Simulation summary

Within DFT-HSE06, Te₂Se in P6₃mc is found to have a computed VBM–CBM gap of 0.8 eV.